DFT results

We ran DFT (r2SCAN) on a neutral Sn vacancy in Heusler ScPd2Sn in Fm-3m (Sn-rich) (remark: ends as Pd on Sn's site beside a vacancy of Pd) and found that its formation enthalpy is 1.58 eV.